Simulation summary

## clean Rh(111), ordered monolayer of the phosphonic acid C18H39O3P (R-PO(OH)2 → RPO3* + H2, R = octadecyl), Γ = 4.02 molecules nm⁻², 1/cell
rev-vdW-DF2 results
remark: this kind of calculation missed its lab check; such tilts were far too large
tilt of the tails from the surface normal: 45 degrees

## bare monoclinic ZrO2(001), ordered monolayer of the thiol C10H5F17S (R-SH → RS* + H*, R = 1H,1H,2H,2H-perfluorodecyl, H* on a surface anion), 3.73 molecules per nm², 1 per cell
rev-vdW-DF2 results
remark: this kind of calculation missed its lab check; such tilts were far too large
tilt of the tails from the surface normal: 21 degrees